Simulation summary

Compound & Symmetry & System & Functional & Remark & Surface energy γ [J/m²] \\
\hline
Bi$_2$Cl$_3$I$_6$Rb$_3$ & P-3m1 & (01-12)-oriented surface & r2SCAN+rVV10 & perhaps lowered by a distortion & 0.15 \\
Cu$_2$InMg$_6$ & Immm & (111)-oriented surface & r²SCAN & - & 0.81 \\
Mg8In7RuF40 & C2 & (40-1) surface & r²SCAN & - & 0.62 \\
AsHgNaO$_4$ & Cmcm & (010)-oriented surface & r²SCAN & - & 0.30 \\
B$_{32}$N$_{31}$P & Imm2 & (010)-oriented surface & r2SCAN+rVV10 & - & 0.04 \\
stannite Cu$_2$GeSe$_4$Zn & - & (001)-oriented surface & r2SCAN+rVV10 & - & 0.53 \\
AlGa$_2$Hf$_2$ & Fdd2 & (311)-oriented surface & r²SCAN & - & 1.92 \\
PtAu5 & C2/m & (101) surface & r²SCAN & - & 1.03 \\
HfPb$_7$Sn$_8$Te$_{16}$ & C2/m & (22-1)-oriented surface & r2SCAN+rVV10 & - & 0.30 \\
Co$_3$ScTi$_2$ & P4/mmm & (110)-oriented surface & r²SCAN & - & 2.15 \\
orthorhombic perovskite GaGdO$_3$ & - & (100)-oriented surface & r²SCAN & - & 1.38 \\
CdSn$_2$Te$_3$ & P-3m1 & (01-11)-oriented surface & r2SCAN+rVV10 & - & 0.40 \\
NbO$_4$Ta & C2/m & (100)-oriented surface & r²SCAN & - & 1.24 \\
GaNb$_5$Sn$_2$ & I4/mcm & (112)-oriented surface & r2SCAN+rVV10 & - & 2.23 \\
Pr2PdZn16 & R3m & (01-11) surface & r²SCAN & - & 1.25 \\
Li2SnSe3 & Cc & (111) surface & r2SCAN+rVV10 & - & 0.48 \\
AlHfZn$_2$ & P4/mmm & (100)-oriented surface & r²SCAN & - & 1.96 \\
Ge$_2$Sc$_5$ & C2/c & (100)-oriented surface & r²SCAN & - & 1.37 \\
Co$_2$CuGe$_2$ & Pmma & (001)-oriented surface & r²SCAN & - & 1.59 \\
Gd$_3$InSi & Cmmm & (120)-oriented surface & r²SCAN & - & 1.07 \\
Nd$_2$Sb$_4$Zn & P-4m2 & (113)-oriented surface & r2SCAN+rVV10 & - & 0.91 \\
V2C & Pbcn & (221) surface & r²SCAN & - & 3.30 \\
Ni5GeO4(BO3)2 & Pmc21 & (101) surface & r2SCAN+U & - & 1.25 \\
AlMn$_2$V & Fm-3m & (110)-oriented surface & r²SCAN & - & 1.94 \\